DFT results

When the recoil ejection of Cl from the surface of surface obtained by adding 1.2 Cl atoms per nm² to bare Pt(111) (outermost Cl atom with 3 Cl-Pt bonds to the surface, 3.014 eV recoil along the outward surface normal, 0.80 nm² cell, 0 K, single trajectory) is calculated with r²SCAN molecular dynamics, the E⊥(Cl) at t = 14.49 fs is 2.44 eV, the E⊥(Cl) at t = 27.71 fs is 1.69 eV, the E⊥(Cl) at t = 47.81 fs is 0.92 eV, the E⊥(Cl) at t = 73.92 fs is 0.51 eV and the E⊥(Cl) at t = 105.18 fs is 0.34 eV.